[PBEsol] CaSnAs2 [I-42d]: m_h* (harmonic average over directions) = 0.214 m0
[LDA] InAsO₄ (indium(III) arsenate) [#141]: m_h* (harmonic average over directions) = 2.861 m0
[r²SCAN] CsNa₂LaCl₆ [#146] (remark: doubtful): m_h* (harmonic average over directions) = 3.021 m0
[r2SCAN+SOC] Mg₂ZnSe₂Te [#119]: m_h* (harmonic average over directions) = 0.430 m0
[r²SCAN] Al₂ZrO₅ [#63]: m_h* (harmonic average over directions) = 1.183 m0
[r²SCAN] In₃AuO₆ [#2]: m_h* (harmonic average over directions) = 1.212 m0, highest Gamma-point phonon wavenumber of the calculated cell = 648.0 cm-1
[r²SCAN] Cu₂MgSiS₄ [#7] (remark: doubtful): m_h* (harmonic average over directions) = 1.040 m0
[r²SCAN] TiSi₂C₃ [#156] (remark: doubtful): m_h* (harmonic average over directions) = 0.711 m0
[r²SCAN] ordered Na₀.₅Li₀.₅AlO₂ [#166], superlattice, 1/1 stacking: m_h* (harmonic average over directions) = 2.103 m0
[TASK] Sn₂PbSi₅ [#8]: m_h* (harmonic average over directions) = 0.110 m0
[AK13] ordered Ga₀.₅In₀.₅As₀.₇₅Sb₀.₂₅ [#42]: m_h* (harmonic average over directions) = 0.104 m0
[r2SCAN+D4] SbAs₃N₄O₄ [#1] (remark: doubtful): m_h* (harmonic average over directions) = 2.269 m0
[HLE16] Ca₄BiSe₂I [#139]: m_h* (harmonic average over directions) = 0.542 m0
[AK13] Hf₂PtS₄Se₂ [#12]: m_h* (harmonic average over directions) = 0.632 m0
[r²SCAN] Ra₂MgF₆ [#139] (remark: doubtful): m_h* (harmonic average over directions) = 3.393 m0
[r2SCAN+D3(BJ)] ordered BeHg₀.₅Zn₀.₅Te₂ [#156]: m_h* (harmonic average over directions) = 0.317 m0